compound  case  theory  remark  result
O3 adsorbed on an α-cristobalite SiO2(101) slab carrying 4.9 F per nm²  intact molecule, surface coverage 0.61 nm^-2  ωB97M-V//r2SCAN+rVV10  not checked against measurements  adsorption energy, defined as E(adsorbate/surface) − E(surface) − E(free adsorbate) -0.26 eV
amorphous HfO2 bearing 6.7 OH groups per square nanometer  F atom (bonded to Si; accepting an H bond from O; one of 2 alike) of intact adsorbed SiF4, coverage 0.84 × 10¹⁴ cm⁻²  HSE06 ΔSCF on r2SCAN+rVV10 geometries  its lab check passed, but had no case like this; one small patch, and a learned potential made the glass  F 1s BE (vs. E_vac of the adsorbate-free surface, one-point calibration to experiment) 689.86 eV
free-standing (110) slab of tetragonal (P42/nmc) ZrO2 with 2 cation layers  Miller indices referred to a 3.6 × 3.6 × 5.2 Å cell, 2 H2O adsorbed per 26 Å² surface cell on each side  one-shot HSE06 on r2SCAN+rVV10 orbitals and geometries  not checked against measurements; sensitive to the arrangement of H; the k-mesh can miss a band edge  ionisation energy I (mean of top and bottom faces) 6.56 eV; electron affinity E_vac − EC (avg. of both sides) 0.59 eV; calculated VBM–CBM gap (counting any surface states) 6.0 eV
the reaction SiBr2(CH3)2* → SiBr2CH3* + CH3* on Mo(110)  -  r2SCAN+rVV10//rev-vdW-DF2  not checked against measurements  reaction energy with each species adsorbed separately -0.12 eV
pseudomorphic 2 ML Rh/Ru(0001)  -  PBEsol  the added element's arrangement is assumed  work function Φ 5.4 eV
Al(CH3)3 adsorbed on Al/Ni-terminated NiAl(110) precovered with 1.2 iPr-amd per nm²  1.64 nm² cell, iPr-amd: N,N'-diisopropylacetamidinate  r2SCAN+rVV10//rev-vdW-DF2  the same calculation in rev-vdW-DF2 missed its lab check on clean surfaces  energy of adsorption (negative = exothermic) -0.75 eV
bare W(110)  MoO2Cl2 adsorbed on a full inhibitor layer of butylphosphonic acid (bound by BuPO3H2 → PC4H10O3* + ½ H2; 5.4 per nm²), less one molecule per cell,, 1.48 nm² cell, gas at 10 Pa  transition-state theory on optB88-vdW//r2SCAN+rVV10  not checked against measurements; it binds more strongly between the inhibitors; the adsorbed precursor is ionized, so this holds only at about one per cell; the reference layer relaxed to a lower form; with estimated vibrations  log10 of the equilibrium fractional coverage by the intact molecule at 400 °C, ignoring reactions -2.5
Cu on the Sc sublattice at the Σ5 (310)[001] symmetric tilt GB of Cu3Au-type Al3Sc  Sc-site substitution at the loosest site, GB area per solute 1.06 nm²  r2SCAN  not checked against measurements; the solute relaxes over 1 Å off that site  impurity segregation energy with respect to a substitutional lattice site in bulk Al3Sc (negative if bound) -0.43 eV
polar orthorhombic (Pca21) Hf0.75Zr0.25O2 with Ga on 6.25% of the cation sites and compensating vacancies on 1.56% of the O sites  stress-free, one quasi-random Hf23Zr7Ga2O63 cell  r2SCAN  not checked against measurements  bulk modulus (Voigt–Reuss–Hill average) 198 GPa; isotropic aggregate shear modulus, (GV + GR)/2 97 GPa
H/Si(100)-(2×1) (1 H on each dimer atom)  ordered monolayer of the alkyne C12H5F17 (Si-H* + R-C≡CH → Si-CH=CHR*, R = 1H,1H,2H,2H-perfluorodecyl), grafting density 3.38 molecules/nm², 2 per simulation cell  r2SCAN+rVV10 on rev-vdW-DF2 geometries  not checked against measurements  energy change per molecule on reaction of the gas with the uncoated surface (negative if energy is released) -2.95 eV
aluminum oxide  primary O recoil, structure: corundum, PKA coordination: 4 Al, cell: 190 atoms, temperature: 0 K, recoil angle to a bond axis: ~3° (away from that neighbor), angle from head-on to a bonded neighbor: 45°, angle to c axis: 60°, impact parameter: 1.0 Å (O atom 4.5 Å ahead), recoil energy: 35.7 eV, one trajectory  r2SCAN molecular dynamics  -  distance between the recoiling atom and its original site 28.14 fs into the recoil 3.84 Å; distance between the recoiling atom and its original site 41.01 fs into the recoil 4.79 Å; distance between the recoiling atom and its original site 62.95 fs into the recoil 4.98 Å; distance between the recoiling atom and its original site 92.64 fs into the recoil 4.89 Å; distance between the recoiling atom and its original site 140.79 fs into the recoil 4.90 Å; distance between the recoiling atom and its original site 208.53 fs into the recoil 5.14 Å
amorphous InGaZnO4 with 6.9 OH per nm²  surface Zn atom (bonded to 3 O, and to F of the adsorbate; 1.2 Å below the adsorbate-free surface's top heavy atom) beside reacted MoF6 (turned into F6MoO (with O from the slab, on In and Zn)), coverage 0.86 per nm²  r2SCAN ΔSCF on r2SCAN+rVV10 geometries  its lab check passed, but had no case like this; one small patch, and a learned potential made the glass; the surface is metastable, as it has a lower form; its calibration, in a metal, may not carry over; other products may be lower  Zn 2p3/2 BE (vs. E_vac of the adsorbate-free surface, one-point calibration to experiment) 1026.98 eV
gaseous Si(NHtBu)  name: (tert-butylamido)silicon  ωB97M-V//ωB97X-D3(BJ)  -  spin multiplicity of the ground state 2
H2O adsorbate on Co(0001)  -  RPBE//rev-vdW-DF2  the same calculation in rev-vdW-DF2 missed its lab check  energy of adsorption (negative = exothermic) -0.05 eV
an O vacancy near the interface of amorphous HfO2 on amorphous In3GaZn2O8  2.9 Å into the amorphous In3GaZn2O8 from interface 1, total charge 0, reaction: the O vacancy + H2 → 2 H on its cations  RPBE  one path at one site in one model; not checked against measurements  reverse reaction barrier 1.00 eV
bare Cu(111)  reaction Ru(EtCp)2 → C14H17Ru* + H* (by C-H scission; Ru(EtCp)2 = bis(ethylcyclopentadienyl)ruthenium) at a full inhibitor layer of iodoethane (bound by EtI → C2H5* + I*; 2.7 per nm²), less one molecule per cell,, 1.48 nm² cell  r2SCAN+rVV10  not checked against measurements; an unconfirmed saddle  ΔE‡ relative to the separated reactants -0.02 eV; energy barrier with respect to the adsorbed state 1.10 eV; TS energy on the inhibited surface relative to that on the uninhibited surface, each at its best site 0.02 eV
amorphous form of In2O3  In atom (bonded to 6 O at 2.06 to 2.31 Å), quenched, defect-free, sample ID 3  HSE06 on r2SCAN geometries  such values missed their lab check, which had only other elements; a learned potential made the glass  ¹¹⁵In quadrupolar coupling constant C_Q 292 MHz
Σ5 (001) twist grain boundary in diamond-cubic C  -  r2SCAN  -  largest interstitial void radius, measured to the nearest nucleus 2.03 Å
amorphous Si3N4 with 4.3×10¹⁴ cm⁻² NH2 and 4.3×10¹⁴ cm⁻² NH  reaction Ru(dmbd)(CO)3 → Ru(dmbd)(CO)2* + CO (Ru(dmbd)(CO)3 = tricarbonyl(2,3-dimethylbutadiene)ruthenium), 1.16 nm² surface unit cell, gas-phase pressure of 10 Pa  transition-state theory on r2SCAN+rVV10  this method missed its lab check on sticking probabilities; its edge-sharing tetrahedra may be unusually reactive; one patch of a glass that a learned potential made; the slab has a lower form  log10 of net reaction events per site per second at 150 °C, disregarding competing reactions -12.8; log10 of net reaction events per site per second at 250 °C, disregarding competing reactions -10.5; log10 of net reaction events per site per second at 350 °C, disregarding competing reactions -8.8; log10 of net reaction events per site per second at 450 °C, disregarding competing reactions -7.6
wurtzite-structure GaN containing 33.3 at.% magnesium and 16.7 at.% tantalum relative to total cations  zero pressure, one Ga24Mg16Ta8N48 SQS, single-domain state  HSE06  not checked against measurements  piezoelectric stress constant e33 1.64 C/m2; piezoelectric stress constant e31 -0.39 C/m2; piezoelectric stress constant e15 -0.18 C/m2; effective piezoelectric stress coefficient e31,f of a clamped film -1.18 C/m2
polar orthorhombic (Pca21) Hf0.5Zr0.5O2 with Y on 6.25% of the cation sites and compensating vacancies on 1.56% of the O sites  (111) film at +3% biaxial strain, one quasi-random Hf15Zr15Y2O63 cell  r2SCAN+rVV10  -  mean Born dynamical charge of Y 3.95 e; mean Born dynamical charge of Hf 5.21 e; mean Born dynamical charge of Zr 5.29 e; mean Born dynamical charge of O -2.63 e
CH3O adlayer/C49-TiSi2(021) (Si-terminated, a < c < b)  1.36 nm² surface supercell  rev-vdW-DF2  the surface itself rearranges  work function at an adsorbate density of 8.8 nm⁻² 3.07 eV; mean Bader charge per adsorbate at 8.8 per nm² -0.83 e; work function at an adsorbate density of 9.6 nm⁻² 2.92 eV; mean Bader charge per adsorbate at 9.6 per nm² -0.82 e
(010)-oriented β-Ga2O3 with a hydroxylated surface, 5.8 terminal and 5.8 bridge-bonded OH per nm²  reaction O-H* + O-GaMe2* → (O)2GaMe* + CH4 (later ligand exchange; following O-H* + GaMe3 → O-GaMe2* + CH4; the grafted Ga is bonded to one O and one OH of the surface), surface cell area 1.37 nm²  HSE06-D3(BJ)//r2SCAN+rVV10  r2SCAN+rVV10 missed its lab check on barriers  activation barrier 0.83 eV; reverse reaction barrier relative to the adsorbed product state 1.28 eV
wurtzite-structure Al0.67Sc0.33N containing 2.08 at.% zinc and 2.08 at.% titanium relative to total cations  fully relaxed, single Al30Sc16TiZnN48 SQS  LDA  not checked against measurements  a-axis lattice constant 3.255 Å; c-axis lattice constant 4.907 Å